Calculated properties

PBEsol ΔSCF on r2SCAN+rVV10 geometries gives a Ni atom (in C10H10Ni; bonded to 8 C) of reacted NiCp2 (inserted into a surface Si-Si bond) on Si(100)-(2×1) with every dimer capped by one OH and one H, the OH groups aligned on one side of the row (coverage 0.85 per nm²) (remark: not checked against measurements; the surface is metastable, as it has a lower form; other products may be lower; less sure for a transition metal in a compound) a Ni 2p3/2 BE shift from Ni with 4 bonded C neighbors in Ni(CO)₄ vapor of -3.72 eV.
rev-vdW-DF2 predicts that O* on Ru(101̄5) precovered with 1.8 PhEt/nm² (1.69 nm² cell, PhEt: ethylbenzene) has a nearest-neighbour O_ads–Ru_surf distance of 1.90 Å.
DD-PBE0 on r2SCAN geometries predicts that an extra Au atom in organosilicate glass (SiCOH) whose bridges are one-quarter CH₂ (charge +1, Fermi level at mid-gap, mean over cells' lowest sites) (remark: not checked against measurements; the glass is a bond-switching model; this method may prefer other sites) has a solution energy relative to a free gold atom of 0.24 eV.
ωB97M-V/SMD//B3LYP-D4 predicts that the intermediate in the aqueous cleavage of the Ge-Ge bond of GeH-Ge at a corner of a ten-atom cage cut from germanium and capped with H, as on a (111) face (a cluster model of germanium) by HF (3 further explicit waters, etchant at 1 mol/L, dissociative path; at this point: with the bond broken and nothing in its place) has a Ge-Ge WBO (bond to leaving group) of 0.18, an intrinsic atomic orbital partial charge on the central germanium atom of 0.35 e and an intrinsic atomic orbital (IAO) charge of the departing germanium of 0.49 e.
optB86b-vdW predicts that a parallel bilayer of GaSe-type InS on ZrSe2 in AbC BccB stacking (sites lettered from the bottom, anions in capitals, strained to a common lattice) (remark: not checked against measurements; sensitive to the choice of valence shells) has an energy relative to AbC AbbA stacking of 20.50 meV per unit cell and a van der Waals gap (distance between facing atomic planes) of 3.082 Å.
HSE gives a vacant O site near the interface of SiO₂ on the (001) surface of Si₀.₇₅Ge₀.₂₅ strained to Si (4.2 Å into the amorphous SiO2 from interface 1, at a site bonded to 2 Si) (remark: one site in one model; shallow levels aren't counted) a stable charge state across the Si₀.₇₅Ge₀.₂₅ band gap of 0.00 e.
PBEsol on r2SCAN geometries predicts that Fe impurity in MoC (molybdenum monocarbide) in #187 (rich limits set by the pure elements or spontaneous vacancies, ignoring other compounds) (remark: the same calculation in r2SCAN missed its lab check) has an equilibrium E_a for Mo-vacancy-assisted diffusion from the ground-state site, Mo-rich of 9.37 eV and a Q (V_Mo mechanism, equilibrium, C-rich, from the most stable site) of 8.92 eV.
HSE06 ΔSCF on r2SCAN+rVV10 geometries gives a C atom (in a molecule with no bond to the surface; bonded to H, 2 C and Ru; one of 5 alike) of intact adsorbed RuCpEt(CO)2 on α-cristobalite SiO₂(101) with 4.9 Q³ silanols/nm² (coverage 0.61 per nm²) (remark: not checked against measurements) a core-level C 1s binding-energy shift (relative to C bonded to H, 2 C and Ru in gaseous RuCpEt(CO)2) of -0.05 eV.
r2SCAN molecular dynamics predicts that a primary knock-on phosphorus atom in GaP (gallium monophosphide) in #216 (bonded to 4 Ga, 144-atom cell at 0 K, kicked along [0.75 0.4 1], 54° from pointing at a bonded neighbour, on a line that passes 1.3 Å from the P atom 3.6 Å ahead) (remark: not checked against measurements; the damage lies in a narrow window, as a stronger kick left none; from the kinematics of one head-on collision with a free atom) has a minimum incident H ion energy to transfer the threshold displacement energy (any surviving defect) of 112 eV, a minimum incident He ion energy to transfer the threshold displacement energy (any surviving defect) of 33.8 eV, a minimum incident B ion energy to transfer the threshold displacement energy (any surviving defect) of 17.9 eV, a minimum incident F ion energy to transfer the threshold displacement energy (any surviving defect) of 14.5 eV, a minimum incident Ar ion energy to transfer the threshold displacement energy (any surviving defect) of 13.9 eV and a minimum incident As ion energy to transfer the threshold displacement energy (any surviving defect) of 16.6 eV.
r2SCAN on r2SCAN+rVV10 geometries predicts that MoSe₂ (2H polytype, P63/mmc) containing 3.2×10²⁰ I atoms per cm³ on 1% of its Se lattice sites (bulk layered crystal, periodic array of neutral dopants, at the undoped r2SCAN+rVV10 lattice, no spin-orbit coupling) (remark: the same calculation in HSE06 missed its lab check) has a m_opt,∥c (undoped host, RBA, matched electron concentration) of 0.583 m0 and a m*_opt ⊥ c (undoped host, rigid bands, same n) of 0.670 m0.
HSE gives N on O's site in amorphous In-Ga-Zn oxide (In:Ga:Zn = 4:1:1) (Fermi level at the conduction band minimum, against ½N2 and ½O2) (remark: a learned potential made the glass; not checked against measurements, and a related check on crystals missed) a σ of the defect formation energy E^f over all sampled sites for q = +1 of 0.40 eV.
DD-PBE0 on HSE06 geometries gives a defect pair of Ti on the Hf site and Al on the Hf site in monoclinic hafnium(IV) oxide in #14 (charge 0, spin 1/2, about C1 symmetry, nucleus: Hf with 7 O at 2.02 to 2.26 Å, 2.26 Å from the atom with the most spin) (remark: a lower, rearranged state exists; the isotropic part lacks core polarization) an A_iso(¹⁷⁷Hf) of -16.4 MHz and a dipolar ¹⁷⁷Hf hyperfine coupling constant T (A∥ = a_iso + 2T) of -0.83 MHz.
ωB97M-V/SMD//B3LYP-D4 gives the Ge-Ge bond of the germanium cluster model GeH₂(OH)-GeH₃ undergoing oxidation by peroxyacetic acid plus HF in aqueous solution (3 further explicit waters, etchant at 1 mol/L, its parts already together, multistep oxidation) (remark: this method missed its lab check; the change with temperature is unreliable; probably too high, as this functional overestimates saddles with a long O-O bond; ωB97M-V's barriers for Ge and SiGe are far above those from measured etch rates) a Gibbs energy of activation at 80 °C taken as the largest increase from the reactants or any preceding minimum of 119.6 kJ mol⁻¹ and a log10 of the per-bond transition state theory rate in s⁻¹ at 80 °C with 1 M preformed etchant complex of -4.8.
HSE06-D3(BJ)//r2SCAN+rVV10 predicts that the reaction CBr4(g) → CBr3* + Br* (dissociative adsorption; CBr3 goes to the N atom and Br to the Al atom) at two bonded surface atoms (bare Al and bare N) on clean (112̄0) AlN (1.07 nm² cell) (remark: its k-points omit Γ, so the gap may be too wide) has a calculated thin-slab band gap with surface states for the starting surface of 4.75 eV, an energy of the slab's highest occupied state with respect to vacuum prior to reaction of -6.55 eV, a lowest unoccupied eigenvalue of the slab prior to the step (E_vac = 0) of -1.80 eV, a calculated energy gap of the reacted thin slab including surface states once any gaseous product has left of 2.11 eV, an E_HOMO − E_vac of the slab after the reaction step with any gaseous product removed of -6.20 eV and a lowest unoccupied energy level of the product slab with respect to vacuum, without any gaseous by-product of -4.09 eV.
binary-encounter-Bethe (BEB) theory on G0W0 levels//ωB97X-D3(BJ) predicts that gaseous Al(NH2) (name: amidoaluminium) (remark: not checked against measurements) has a total electron impact ionisation cross-section at 70 eV of 6.59 Å², a total electron impact ionisation cross-section at 100 eV of 6.10 Å², a total electron impact ionisation cross-section at 200 eV of 4.55 Å², a total electron impact ionisation cross-section at 500 eV of 2.55 Å² and a total electron impact ionisation cross-section at 1000 eV of 1.52 Å².
r²SCAN predicts that H interstitial close to the Si(001)/SiO₂ interface (1.2 Å into the Si from interface 1, bonded to 2 Si at charge +1, bonded to 1 Si at charge -1) (remark: one site in one model; the same calculation in HSE06 missed its lab check) has an E(+1/-1) − E_V, with E_V of Si of 0.46 eV.
DD-PBE0 on HSE06 geometries gives a defect pair of interstitial H and W on the Hf site in HfZrO₄ (hafnium zirconate) in #7 (polar orthorhombic phase, Hf and Zr in alternate (001) planes, charge -2, spin 1/2, about C1 symmetry, nucleus: O with 2 Zr at 2.03 to 2.15 Å and 1 Hf at 2.12 Å, 3.25 Å from the atom with the most spin) a ¹⁷O Fermi contact term of -6.41 MHz, an A_dip(¹⁷O) (A∥ = A_iso + 2A_dip) of -1.54 MHz, an oxygen-17 quadrupole coupling constant (QCC) of 1.80 MHz and a local spin population from Voronoi analysis of 0.014 electrons.
DD-PBE0 on HSE06 geometries gives Co on the Si site in 3C-carborundum (3C polytype, charge -2, spin 3/2, about Td symmetry, nucleus: Co with 4 C at 2.02 Å, part of the defect and with the most spin) a local spin population from Voronoi analysis of 2.292 electrons.
RPBE predicts that a single Hf adatom on Ir(100) (remark: the same calculation in r2SCAN+rVV10 missed its lab check on barriers) has an adatom migration barrier for hopping in the most favorable direction of 1.186 eV and an adatom–surface atom exchange barrier, E_ex of 1.456 eV.
rev-vdW-DF2 predicts that an antiparallel bilayer of GaSe-type InS sliding from AbbA BaaB to AbbA CbbC stacking (sites lettered from the bottom, anions in capitals) (remark: not checked against measurements; this method probably binds layers somewhat too strongly) has an interlayer binding energy (in AbbA CbbC stacking) of 15.90 meV/Å², an energy barrier for interlayer sliding away from AbbA CbbC stacking of 20.63 meV per unit cell, a sliding barrier per area (out of AbbA CbbC stacking) of 1.582 meV/Å² and a sliding barrier height leaving AbbA BaaB stacking of 17.50 meV per unit cell.
HSE06 ΔSCF on r2SCAN+rVV10 geometries gives an F atom (in C5HF6O2, which has no bond to the surface; bonded to C; one of 6 alike) of reacted hexafluoroacetylacetone (enol) (split into C5HF6O2 (with no bond to the surface) and H (on N)) on amorphous Si₃N₄ (NH₂: 4.3 nm⁻², NH: 4.3 nm⁻²) (coverage 0.86 per nm²) (remark: not checked against measurements; one small patch, and a learned potential made the glass; the surface is metastable, as it has a lower form; other products may be lower) a F 1s binding energy shift with respect to F bonded to C in Hhfac vapor, average of 6 like atoms of -2.36 eV.
LAK on r2SCAN geometries predicts that a Ga atom (bonded to 4 O; 4.00 Å from the defect) at an O vacancy with one H 2.8 Å away (charge -1; as H on metal; the missing O was bonded to 2 Ga and 1 Zn; the metals nearest to the vacant site are Ga at 1.5 Å, Zn at 1.9 Å, Ga at 2.1 Å, Zn at 3.3 Å and Ga at 3.4 Å) in a-Ga-Zn-O (cation ratio Ga:Zn = 1:1) (remark: such values missed their lab check; a learned potential made the glass; metals trap two of the electrons) has a ⁷¹Ga quadrupolar coupling constant C_Q of -10.1 MHz.
GGA-PBEsol gives interstitial Si in cubic aluminium antimonide (charge +2) an onsite force constant Φ_ii of the silicon atom along any direction of 2.8 eV/Å².
HSE predicts that Ag on the Ge site in rutile germanium(IV) oxide in #136 (charge -1, spin 1, about D2h symmetry, nucleus: Ge with 6 O at 1.82 to 1.92 Å, 3.46 Å from the atom with the most spin, mean of 4 alike) (remark: the isotropic part lacks core polarization) has an a_iso(⁷³Ge) of -0.83 MHz and a ⁷³Ge anisotropic hf coupling A_aniso (A∥ = A_iso + 2A_aniso) of -0.19 MHz.